Simulation summary

r2SCAN+rVV10 run on Bi2Pb2Ca3O12 (space group P1, #1) finished: mean atomic volume = 14 Å^3/atom